DFT results

Al3As2Sb (Imm2) | GW (G₀W₀@PBEsol) | computed band gap Eg: 1.63 eV
Na2MgZnAs2 (P-4m2) | GW (G₀W₀@LDA) | computed band gap Eg: 1.03 eV
Au2Ga (P63/mmc) | MACE-MPA-0 (machine-learned potential) | lowest Γ-point phonon frequency excluding acoustic modes (imaginary reported as negative): 21.00 cm⁻¹
TaMoN2 (P-6), uniaxial strain ∥ [11-20]: +3%, transverse dimensions constant | DFT-PBEsol | mean density of states in a window of roughly ±0.4 eV centred on EF: 0.455 states/eV per atom | strain energy: 13.34 meV atom⁻¹ | uniaxial stress (tension positive): 12.88 GPa
SnSi2CGe2 (Imm2) | DFT-PBE (remark: doubtful: the gap is so narrow that the bands may be crossed or inverted) | computed lowest direct bandgap: 0.408 eV
ordered In0.5Ga0.5S0.25Se0.75 (P3m1) | PET-OMat-S+D3(BJ) (machine-learned potential) (remark: without LO-TO splitting) | highest optical phonon frequency at Γ: 284 cm⁻¹
In2Ga4P5As (Cm), -2.4% axial strain in the [100] direction | HSE06@PBE | computed band gap Eg: 1.49 eV
PtPd2NiSi4 (P4mm), -3.6% (001) biaxial strain | DFT-PBEsol | lattice parameter along the a axis: 3.192 Å | c-axis lattice parameter: 10.16 Å | mass density: 9.284 g/cc | average nearest-neighbor distance: 2.404 Å | d_min(Pd–first shell): 2.429 Å | d_max from Pd to its first coordination shell: 2.871 Å
MnSnN2 (P3m1) | rev-vdW-DF2 | mean atomic volume: 14.7 A^3/atom
cubic BAs (F-43m), +2.25% shear strain between [001] and [110] | TPSS | computed band gap Eg: 1.08 eV; vs experimental value: unstrained BAs (zincblende, F-43m): band gap 1.82 eV
Y3Cr2Si3 (Cmcm) | DFT-PBE | total magnetic moment per atom: 0.59 Bohr magnetons per atom
TlMnF3 (Pm-3m), +2.25% axial strain in the [001] direction | DFT-r2SCAN | electron effective mass m*: 0.47 m_0
fluorite-type PtGa2 | DFT-PBEsol (remark: without LO-TO splitting) | highest optical phonon frequency at Γ: 162 cm⁻¹
ordered YGa0.5Al0.5N2 (Cm) | DFT-PBEsol | electron effective mass m*: 0.20 m_0
ordered Mg0.75Cd0.25S (P-43m), -1.5% (111) biaxial strain | SevenNet-l3i5 (machine-learned potential) | mean atomic volume: 23.4 A^3/atom
SnSi2O6 (C2), -2.4% (100) biaxial strain | DFT-PBEsol | strain energy: 3.336 meV atom⁻¹ | mean in-plane stress σ∥ (positive = tensile): -1.339 GPa